First-principles data

Crystal & System & Functional & Remark & Shortest bond length Zn-O [Å] & Longest bond length Zn-O [Å] & Bond length Zn-F [Å] & Bond length Zn-Cl (to the adsorbate) [Å] \\
\hline
fluorinated w-ZnO(10-10), 11.9 F nm⁻² & surface Zn atom (bonded to 2 O and F, and to Cl of the adsorbate; 1.2 Å below the adsorbate-free surface's top heavy atom) beside reacted SiMe3Cl (split into C3H9Si (on F) and Cl (on Zn)), coverage 0.75 per nm² & r²SCAN+rVV10 & the surface is metastable, as it has a lower form; other products may be lower & 1.90 & 2.08 & 1.95 & 2.29 \\